compound, case, functional, remark, result
bare amorphous InGaZnO4, "surface Zn atom (bonded to 3 O, and to O of the adsorbate; 1.8 Å below the adsorbate-free surface's top heavy atom) beside intact adsorbed dicobalt hexacarbonyl tert-butylacetylene, coverage 0.86 per nm²", r2SCAN ΔSCF on r2SCAN+rVV10 geometries, "its lab check passed, but had no case like this; one small patch, and a learned potential made the glass; its calibration, in a metal, may not carry over", zinc 2p3/2 ionisation energy referred to the adsorbate-free surface's vacuum level after calibration against a single measured line 1027.76 eV
"hydroxylated wurtzite ZnO(10-10), with 3.0 terminal OH, 3.0 bridging OH and 3.0 H2O per nm²", -, r2SCAN ΔSCF on r2SCAN+rVV10 geometries, "its calibration, in a metal, may not carry over", "Zn 2p3/2 core-level binding energy of an interior atom about 6 Å below the surface (relative to vacuum, calibrated against one experimental peak) 1025.69 eV"